Computed values

Formula; Space group; expt.; Method; Remark; K/μ; Longitudinal elastic wave velocity (vl) [km/s]; S-wave velocity VS [km/s]; Average sound velocity [km/s]; T_Debye [K]; Amorphous limit of the lattice thermal conductivity [W/m·K]
1T-NbSe2; -; NbSe2 (P63/mmc): Debye temperature = 210 K; r2SCAN+rVV10; metallic, and in good metals electrons carry most of the heat; 1.48; 3.64; 2.17; 2.40; 255; 0.57
ordered PdGe0.75Si0.25; Pm; -; r²SCAN; metallic, and in good metals electrons carry most of the heat; 2.55; 4.95; 2.51; 2.81; 334; 0.88
Fe-Ni compound Fe2Ni5; C2/c; -; r²SCAN; metallic, and in good metals electrons carry most of the heat; 2.53; 5.88; 3.00; 3.36; 450; 1.3
La5N4F; Immm; -; r²SCAN; metallic, and in good metals electrons carry most of the heat; 1.90; 5.33; 2.96; 3.30; 372; 0.90